Simulation summary

Calculations on the (110) face of orthorhombic LaSn (space group Cmcm) (terminated by La over Sn) with DFT-r2SCAN yield a shift of the outer La atoms toward the vacuum, relative to the slab midplane of -0.30 angstrom. Calculations on the (111) face of gold (terminated by Au over Au) with DFT-r2SCAN yield a shift of the outer Au atoms toward the vacuum, relative to the slab midplane of 0.04 angstrom. Calculations on the (111) face of monoclinic SrSe2F10 (space group C2/c) (terminated by F over half a layer of F, F (out of SeF2), half a layer of F, half a layer of F, SeF (out of SeF2), half a layer of F, Se and Sr) with r2SCAN+rVV10 yield a shift of the outer F atoms toward the vacuum, relative to the slab midplane of -1.13 angstrom. Calculations on the (10-11) face of rhombohedral Hf4TaC5 (space group R-3m) (terminated by half a layer of C over Hf, C, Hf, C and Ta) with DFT-r2SCAN yield a shift of the outer C atoms toward the vacuum, relative to the slab midplane of -0.14 angstrom. With r2SCAN+U, we obtain for the (111) face of cubic ScCrF6 (space group Fm-3m) (terminated by half a layer of Cr over 3 F) a shift of the outer Cr atoms toward the vacuum, relative to the slab midplane of -2.31 angstrom. Calculations on the (10-10) surface of silver subfluoride (Ag2F) (space group P-3m1) (ending in Ag over F) with DFT-r2SCAN yield a shift of the outer Ag atoms toward the vacuum, relative to the slab midplane of -0.43 angstrom. With DFT-r2SCAN, we obtain for the (10-1) face of monoclinic Ca2Mg2As3 (space group C2/m) (terminated by Mg over CaAs2) a shift of the outer Mg atoms toward the vacuum, relative to the slab midplane of -0.29 angstrom. Calculations on the (112) surface of Co2ZnGa (space group I4/mmm) (ending in Co2ZnGa over Co2ZnGa) with DFT-r2SCAN yield a shift of the outer Zn atoms toward the vacuum, relative to the slab midplane of 0.18 angstrom, a shift of the outer Ga atoms toward the vacuum, relative to the slab midplane of 0.17 angstrom and a shift of the outer Co atoms toward the vacuum, relative to the slab midplane of -0.07 angstrom.